Calculated properties

Task: estimate the DFT (r2SCAN) result for Mo_{Pt} in Ag3Pt [Pm-3m, No. 221] (with 25% molybdenum).
Answer: N(E) within ~0.4 eV of EF 0.353 states/eV per atom, spin polarization around the Fermi energy -3.14 %, net spin magnetization integrated over the cell 4.222 μB and maximum site-projected spin moment 3.245 μB

Q: What does DFT (PBEsol) give for Ag_{Si} (next to 3 Co and 6 Ti) in CoSiTi [P-62m, No. 189] (1 of 9 replaced) (remark: doubtful: the average over energy may be far from the value at the Fermi level itself, and can even change the other way)?
A: The N(E) within ~0.4 eV of EF is 0.760 states/eV per atom.

Q: What does r2SCAN+rVV10 give for Al_{B} in BCo3FeY [P6/mmm, No. 191] (1 of 6 replaced)?
A: The N(E) within ~0.4 eV of EF is 0.686 states/eV per atom, the spin polarization around the Fermi energy is -44.81 %, the net spin magnetization integrated over the cell is 33.53 μB and the maximum site-projected spin moment is 2.952 μB.

Q: What does LDA (VWN) give for GaIrRhZn [F-43m, No. 216]?
A: The N(E) within ~0.4 eV of EF is 0.291 states/eV per atom.